- Ag₆Au₂Ga in C2/m, No. 12: DFT (r2SCAN) volumetric mass density 11.8 g/cm³
- Ni5Pt6Sn in Immm: DFT (r2SCAN) volumetric mass density 15.8 g/cm³
- KCrF₆ in R3̄, No. 148: r²SCAN+U volumetric mass density 3.10 g/cm³
- SrAl₂TiO₆ in C2/c, No. 15: DFT (r2SCAN) volumetric mass density 3.59 g/cm³
- CaIn₂Ga₄ in Cmcm, No. 63: DFT (r2SCAN) volumetric mass density 5.83 g/cm³
- Ti₅Ga₃Al in P6₃/mcm, No. 193: DFT (r2SCAN) volumetric mass density 5.51 g/cm³
- BaYAuTe₂S in Cmcm, No. 63: r²SCAN+rVV10 volumetric mass density 6.87 g/cm³
- Zr₄AuC₂Bi in P6̄m2, No. 187: DFT (r2SCAN) volumetric mass density 9.23 g/cm³
- Sc₃Fe₄Ge₂Si₂ in Immm, No. 71: DFT (r2SCAN) volumetric mass density 5.52 g/cm³
- Fe₂Ga in P6₃/mmc, No. 194: DFT (r2SCAN) volumetric mass density 7.97 g/cm³
- La₃RuSn in Pm, No. 6: DFT (r2SCAN) volumetric mass density 6.90 g/cm³
- BaGdO₃ in R3̄c, No. 167: DFT (r2SCAN) volumetric mass density 6.80 g/cm³